DFT results

With HSE06, we obtain for In2Ga2P3Sb (#38) ((010)-plane biaxial strain: +3%) (remark: doubtful: the step to a band edge, which was taken from another method's bands, may not hold here) a calculated band gap of 0.0 eV.